Computed values

Calculations on GeSi [P-6m2] with r2SCAN, averaged at 300 K yield a mean hole mass of 0.36 mₑ.
Calculations on Li₈As₂Te [Immm] with r2SCAN, averaged at 300 K yield a mean hole mass of 0.59 mₑ.